Simulation summary

We ran r2SCAN+rVV10 on bis(ethylcyclopentadienyl)ruthenium adsorbed on a full inhibitor layer of butanethiol (bound by BuSH → C4H9S* + ½ H2; 5.7 per nm²) on O-precovered Ru(0001) (θ = 0.25 ML, hcp hollows, 2×2 structure) (in-plane cell area 1.76 nm²) (remark: not checked against measurements) and found that its non-dissociative adsorption energy (negative if bound) is -0.55 eV.
We ran rev-vdW-DF2//r2SCAN+rVV10 on bis(cyclopentadienyl)ruthenium adsorbed on NH-functionalized TiN(111) with all sites of the next N plane taken by NH (in-plane cell area 0.93 nm²) (remark: not checked against measurements) and found that its non-dissociative adsorption energy (negative if bound) is -0.53 eV.